First-principles data

Crystal; System; Theory; Remark; Result
amorphous In-Ga-O with In:Ga = 1:2; "O atom (bonded to 3 Ga; 2.84 Å from the defect) at an O vacancy holding two H (charge 0; as two H on metals; the missing O was bonded to 3 Ga; nearest metals Ga at 1.9 Å, Ga at 2.3 Å, Ga at 2.4 Å, Ga at 2.9 Å and Ga at 3.0 Å)"; LAK on r2SCAN geometries; "such values missed their lab check; a learned potential made the glass"; C_Q (e²qQ/h) of ¹⁷O 6.05 MHz
amorphous In-Zn oxide (In:Zn = 1:3); O atom (bonded to 2 In and 1 Zn at 1.95 to 2.13 Å), defect-free, quenched sample 6; r2SCAN with semicore states; "such values missed their lab check; a learned potential made the glass"; C_Q (e²qQ/h) of ¹⁷O 3.90 MHz
amorphous In-Ga-O with In:Ga = 2:1; "O atom (bonded to 3 In and 1 Ga; 3.64 Å from the defect) at interstitial H (charge -1; as H on metal; nearest metals Ga at 1.7 Å, In at 2.2 Å, In at 2.8 Å, Ga at 2.9 Å and Ga at 3.1 Å)"; LAK on r2SCAN geometries; "such values missed their lab check; a learned potential made the glass; the structure isn't a minimum in HSE06; usually not the lowest form at this charge"; C_Q (e²qQ/h) of ¹⁷O -3.26 MHz
a-InGaZnO (In:Ga:Zn = 2:1:1); "O atom (bonded to 1 Ga and 2 Zn; to 1 Ga and 3 Zn without the defect; 3.34 Å from the defect) at an O vacancy (charge +2; the missing O was bonded to 1 In, 2 Ga and 1 Zn; nearest metals Ga at 2.1 Å, Ga at 2.3 Å, In at 2.7 Å, Ga at 3.0 Å and Zn at 3.0 Å)"; LAK on r2SCAN geometries; "such values missed their lab check; a learned potential made the glass; includes a lasting rearrangement of the glass"; C_Q (e²qQ/h) of ¹⁷O 5.12 MHz
amorphous In-Zn-O with In:Zn = 1:2; "O atom (bonded to 2 In and 2 Zn; 3.19 Å from the defect) at interstitial H (charge -1; as a hydroxyl; nearest metals Zn at 2.4 Å, In at 2.5 Å, Zn at 2.6 Å, In at 2.7 Å and Zn at 2.7 Å)"; DFT (r2SCAN); "such values missed their lab check; a learned potential made the glass; it may ionize in a larger cell; metals trap two of the electrons, and in HSE06 such forms are almost never as stable as charge +1"; "C_Q (e²qQ/h) of ¹⁷O 2.00 MHz; asymmetry ηQ of the quadrupole coupling tensor 0.62"
amorphous Ga-Zn-O with Ga:Zn = 1:5; "O atom (bonded to 4 Zn; 2.61 Å from the defect) at an O vacancy holding one H (charge +1; as H on metal; the missing O was bonded to 4 Zn; nearest metals Zn at 1.6 Å, Zn at 2.0 Å, Zn at 2.1 Å, Zn at 2.9 Å and Zn at 3.5 Å)"; HSE06 on r2SCAN geometries; "such values missed their lab check; a learned potential made the glass"; C_Q (e²qQ/h) of ¹⁷O -1.61 MHz
a-InGaZnO (In:Ga:Zn = 5:1:6); O atom (bonded to 2 In and 2 Zn at 1.99 to 2.47 Å), quenched, defect-free, sample ID 6; LAK on r2SCAN geometries; "such values missed their lab check; a learned potential made the glass"; C_Q (e²qQ/h) of ¹⁷O 2.89 MHz
a-InGaZnO (In:Ga:Zn = 1:1:2); "O atom (bonded to 2 In and 2 Zn; 3.09 Å from the defect) at an O vacancy holding one H (charge -1; as H on metal; the missing O was bonded to 1 In and 3 Zn; nearest metals Zn at 1.7 Å, In at 1.8 Å, Zn at 2.2 Å, Zn at 2.5 Å and Zn at 3.5 Å)"; DFT (r2SCAN); "such values missed their lab check; a learned potential made the glass; it may ionize in a larger cell; metals trap two of the electrons, and in HSE06 such forms are almost never as stable as charge +1"; "C_Q (e²qQ/h) of ¹⁷O -2.71 MHz; asymmetry ηQ of the quadrupole coupling tensor 0.73"
amorphous In-Ga-O with In:Ga = 1:5; "O atom (bonded to 3 In and 1 Ga; 3.07 Å from the defect) at interstitial H (charge -1; as H on metal; nearest metals Ga at 1.5 Å, Ga at 2.7 Å, Ga at 2.9 Å, In at 3.2 Å and Ga at 3.3 Å)"; HSE06 on r2SCAN geometries; "such values missed their lab check; a learned potential made the glass; usually not the lowest form at this charge; includes a lasting rearrangement of the glass; the sign means little, as η is near 1"; C_Q (e²qQ/h) of ¹⁷O 1.54 MHz
amorphous In-Ga-Zn oxide (In:Ga:Zn = 2:1:2); "O atom (bonded to 2 In and 2 Zn; to 1 In and 2 Zn without the defect; 3.49 Å from the defect) at an O vacancy holding one H (charge +1; as H on metal; the missing O was bonded to 1 Ga and 3 Zn; nearest metals Zn at 2.0 Å, Zn at 2.2 Å, Ga at 2.3 Å, Zn at 2.7 Å and Zn at 3.3 Å)"; HSE06 on r2SCAN geometries; "such values missed their lab check; a learned potential made the glass"; C_Q (e²qQ/h) of ¹⁷O 1.94 MHz
amorphous In-Ga-O with In:Ga = 3:1; "O atom (bonded to 4 In; 2.61 Å from the defect) at two interstitial H from a split H2 (charge 0; as one H on metal and a hydroxyl; the metals nearest to either H are In at 1.9 Å, In at 2.4 Å, Ga at 2.4 Å, In at 2.5 Å and In at 2.9 Å)"; DFT (r2SCAN); "such values missed their lab check; a learned potential made the glass"; "C_Q (e²qQ/h) of ¹⁷O -1.72 MHz; asymmetry ηQ of the quadrupole coupling tensor 0.66"
a-InGaZnO (In:Ga:Zn = 1:1:4); "O atom (bonded to 1 In, 1 Ga and 2 Zn; 2.32 Å from the defect) at an O vacancy holding one H (charge -1; as H on metal; the missing O was bonded to 2 Ga and 2 Zn; nearest metals Zn at 1.3 Å, Ga at 1.9 Å, Ga at 2.4 Å, Zn at 2.5 Å and Zn at 2.9 Å)"; LAK on r2SCAN geometries; "such values missed their lab check; a learned potential made the glass; metals trap two of the electrons, and in HSE06 such forms are almost never as stable as charge +1"; C_Q (e²qQ/h) of ¹⁷O -2.00 MHz
amorphous In-Ga-Zn oxide (In:Ga:Zn = 5:1:3); "O atom (bonded to 4 In; 2.89 Å from the defect) at an O vacancy holding one H (charge -1; as H on metal; the missing O was bonded to 2 In and 2 Zn; nearest metals Zn at 1.7 Å, Zn at 2.0 Å, In at 2.3 Å, In at 2.4 Å and Ga at 3.5 Å)"; DFT (r2SCAN); "such values missed their lab check; a learned potential made the glass; it may ionize in a larger cell; metals trap two of the electrons, and in HSE06 such forms are almost never as stable as charge +1"; "C_Q (e²qQ/h) of ¹⁷O -3.11 MHz; asymmetry ηQ of the quadrupole coupling tensor 0.65"
a-InGaZnO (In:Ga:Zn = 3:1:1); "O atom (bonded to 4 In; 3.99 Å from the defect) at an O vacancy holding one H (charge +1; as H on metal; the missing O was bonded to 2 In and 1 Ga; nearest metals Ga at 1.8 Å, In at 2.1 Å, In at 2.6 Å, In at 3.2 Å and In at 3.7 Å)"; LAK on r2SCAN geometries; "such values missed their lab check; a learned potential made the glass"; C_Q (e²qQ/h) of ¹⁷O 2.82 MHz
a-InGaZnO (In:Ga:Zn = 4:1:1); "O atom (bonded to 3 In and 1 Ga; 2.46 Å from the defect) at an O vacancy with one H 3.7 Å away (charge -1; as H on metal; the missing O was bonded to 4 In; the metals nearest to the vacant site are Ga at 1.7 Å, In at 1.7 Å, In at 1.8 Å, In at 3.2 Å and Zn at 3.6 Å)"; LAK on r2SCAN geometries; "such values missed their lab check; a learned potential made the glass; it may ionize in a larger cell; metals trap two of the electrons, and in HSE06 such forms are almost never as stable as charge +1"; C_Q (e²qQ/h) of ¹⁷O 4.24 MHz
amorphous Ga-Zn oxide (Ga:Zn = 2:1); "O atom (bonded to 2 Ga and 1 Zn; 3.47 Å from the defect) at an O vacancy (charge +2; the missing O was bonded to 2 Ga and 1 Zn; nearest metals Zn at 2.6 Å, Zn at 3.0 Å, Ga at 3.1 Å, Ga at 3.2 Å and Ga at 3.6 Å)"; HSE06 on r2SCAN geometries; "such values missed their lab check; a learned potential made the glass"; C_Q (e²qQ/h) of ¹⁷O 5.46 MHz
amorphous Ga-Zn-O with Ga:Zn = 5:1; "O atom (bonded to 3 Ga; 2.76 Å from the defect) (the higher in coupling of 2 such) at an O vacancy holding one H (charge -1; as H on metal; the missing O was bonded to 3 Ga; nearest metals Ga at 1.6 Å, Ga at 2.1 Å, Ga at 2.2 Å, Zn at 3.2 Å and Ga at 3.6 Å)"; LAK on r2SCAN geometries; "such values missed their lab check; a learned potential made the glass; metals trap two of the electrons"; C_Q (e²qQ/h) of ¹⁷O 5.56 MHz
amorphous In-Ga-Zn oxide (In:Ga:Zn = 3:2:1); "O atom (bonded to 1 In and 2 Ga; 3.54 Å from the defect) at interstitial H (charge +1; as a hydroxyl; nearest metals Ga at 2.4 Å, In at 2.6 Å, Ga at 2.7 Å, Ga at 3.1 Å and Ga at 3.2 Å)"; HSE06 on r2SCAN geometries; "such values missed their lab check; a learned potential made the glass; includes a lasting rearrangement of the glass"; C_Q (e²qQ/h) of ¹⁷O 5.68 MHz
am-Ga2O3; "O atom (bonded to 3 Ga; to 4 Ga without the defect; 2.19 Å from the defect) at an O vacancy (charge +2; the missing O was bonded to 3 Ga; nearest metals Ga at 2.1 Å, Ga at 2.1 Å, Ga at 2.2 Å, Ga at 3.1 Å and Ga at 3.1 Å)"; DFT (r2SCAN); "such values missed their lab check; a learned potential made the glass"; "C_Q (e²qQ/h) of ¹⁷O 4.05 MHz; asymmetry ηQ of the quadrupole coupling tensor 0.29"
a-InGaZnO (In:Ga:Zn = 2:1:3); O atom (bonded to 2 In, 1 Ga and 1 Zn at 1.84 to 2.39 Å), quenched, defect-free, sample ID 7; r2SCAN with semicore states; "such values missed their lab check; a learned potential made the glass"; C_Q (e²qQ/h) of ¹⁷O -3.82 MHz
amorphous In-Zn-O with In:Zn = 2:1; "O atom (bonded to 2 In and 2 Zn; 1.74 Å from the defect) at interstitial H (charge +1; as a hydroxyl; nearest metals Zn at 2.3 Å, In at 2.6 Å, In at 2.7 Å, In at 2.7 Å and In at 2.8 Å)"; HSE06 on r2SCAN geometries; "such values missed their lab check; a learned potential made the glass; the structure isn't a minimum in HSE06"; C_Q (e²qQ/h) of ¹⁷O -3.32 MHz
amorphous In-Ga-Zn oxide (In:Ga:Zn = 1:4:1); "O atom (bonded to 1 In, 2 Ga and 1 Zn; 3.30 Å from the defect) at an O vacancy with one H 3.1 Å away (charge -1; as H on metal; the missing O was bonded to 3 Ga; the metals nearest to the vacant site are Ga at 1.6 Å, Ga at 2.3 Å, Ga at 2.6 Å, Ga at 3.0 Å and Zn at 3.2 Å)"; HSE06 on r2SCAN geometries; "such values missed their lab check; a learned potential made the glass; it may ionize in a larger cell; metals trap two of the electrons, and in HSE06 such forms are almost never as stable as charge +1; includes a lasting rearrangement of the glass"; C_Q (e²qQ/h) of ¹⁷O 1.51 MHz
a-InGaZnO (In:Ga:Zn = 3:1:2); "O atom (bonded to 1 In, 1 Ga and 2 Zn; 2.67 Å from the defect) at interstitial H (charge -1; as H on metal; nearest metals In at 1.8 Å, Zn at 2.0 Å, Ga at 2.7 Å, In at 2.8 Å and Zn at 2.9 Å)"; LAK on r2SCAN geometries; "such values missed their lab check; a learned potential made the glass; usually not the lowest form at this charge; includes a lasting rearrangement of the glass"; C_Q (e²qQ/h) of ¹⁷O 1.88 MHz
a-InGaZnO (In:Ga:Zn = 2:3:1); "O atom (bonded to 2 In and 1 Ga; 2.52 Å from the defect) at an O vacancy (charge +2; the missing O was bonded to 2 In and 2 Ga; nearest metals Ga at 2.1 Å, In at 2.3 Å, Ga at 2.4 Å, In at 2.7 Å and Ga at 3.3 Å)"; DFT (r2SCAN); "such values missed their lab check; a learned potential made the glass"; "C_Q (e²qQ/h) of ¹⁷O 4.99 MHz; asymmetry ηQ of the quadrupole coupling tensor 0.29"
amorphous In-Ga-O with In:Ga = 1:1; O atom (bonded to 3 In at 2.07 to 2.09 Å), quenched, defect-free, sample ID 8; r2SCAN with semicore states; "such values missed their lab check; a learned potential made the glass"; C_Q (e²qQ/h) of ¹⁷O 5.25 MHz
a-InGaZnO (In:Ga:Zn = 10:1:1); O atom (bonded to 2 In and 1 Ga at 1.82 to 2.14 Å), quenched, defect-free, sample ID 7; r2SCAN with semicore states; "such values missed their lab check; a learned potential made the glass"; C_Q (e²qQ/h) of ¹⁷O -5.12 MHz
low-density a-InGaZnO4 (ρ = 5.53 g/cm³); "O atom (bonded to 2 In, 1 Ga and 1 Zn; 3.57 Å from the defect) at an O vacancy with one H 3.2 Å away (charge -1; as H on metal; the missing O was bonded to 3 In and 1 Ga; the metals nearest to the vacant site are Zn at 1.4 Å, In at 1.8 Å, In at 2.3 Å, Ga at 3.0 Å and Ga at 3.5 Å)"; DFT (r2SCAN); "such values missed their lab check; a learned potential made the glass; metals trap two of the electrons, and in HSE06 such forms are almost never as stable as charge +1; includes a lasting rearrangement of the glass"; "C_Q (e²qQ/h) of ¹⁷O -1.73 MHz; asymmetry ηQ of the quadrupole coupling tensor 0.71"
amorphous In-Zn oxide (In:Zn = 1:5); "O atom (bonded to 4 Zn; 2.67 Å from the defect) at an O vacancy (charge 0; the missing O was bonded to 1 In and 3 Zn; nearest metals In at 2.1 Å, Zn at 2.2 Å, Zn at 2.5 Å, Zn at 2.7 Å and Zn at 3.1 Å)"; DFT (r2SCAN); "such values missed their lab check; a learned potential made the glass; it may ionize in a larger cell"; "C_Q (e²qQ/h) of ¹⁷O -2.10 MHz; asymmetry ηQ of the quadrupole coupling tensor 0.47"
am-In2O3; O atom (bonded to 4 In at 2.14 to 2.38 Å), quenched, defect-free, sample ID 6; r2SCAN with semicore states; "such values missed their lab check; a learned potential made the glass; the sign means little, as η is near 1"; C_Q (e²qQ/h) of ¹⁷O 3.07 MHz
a-InGaZnO (In:Ga:Zn = 1:3:6); "O atom (neighbours Ga at 1.82 Å (which has 4 O), Zn at 1.91 Å (4 O), In at 2.08 Å (4 O); 3.29 Å from the defect) at an O vacancy holding two H (charge 0; as two H on metals; the missing O was bonded to 4 Zn; nearest metals Zn at 1.8 Å, Zn at 2.1 Å, Zn at 2.4 Å, Zn at 2.8 Å and Ga at 3.4 Å)"; LAK on r2SCAN geometries; "such values missed their lab check; a learned potential made the glass"; "C_Q (e²qQ/h) of ¹⁷O 4.65 MHz; asymmetry ηQ of the quadrupole coupling tensor 0.12"
amorphous In-Zn-O with In:Zn = 1:1; "O atom (bonded to 2 In and 2 Zn; 2.82 Å from the defect) at interstitial H (charge -1; as H on metal; nearest metals Zn at 1.7 Å, Zn at 1.7 Å, Zn at 2.1 Å, In at 3.4 Å and Zn at 3.5 Å)"; DFT (r2SCAN); "such values missed their lab check; a learned potential made the glass; usually not the lowest form at this charge; includes a lasting rearrangement of the glass; the sign means little, as η is near 1"; "C_Q (e²qQ/h) of ¹⁷O -1.64 MHz; asymmetry ηQ of the quadrupole coupling tensor 0.99"
amorphous In-Zn oxide (In:Zn = 5:1); "O atom (bonded to 4 In; 2.52 Å from the defect) at interstitial H (charge -1; as H on metal; nearest metals In at 1.8 Å, In at 2.3 Å, In at 2.5 Å, In at 3.1 Å and In at 3.1 Å)"; HSE06 on r2SCAN geometries; "such values missed their lab check; a learned potential made the glass; usually not the lowest form at this charge; includes a lasting rearrangement of the glass"; C_Q (e²qQ/h) of ¹⁷O -1.54 MHz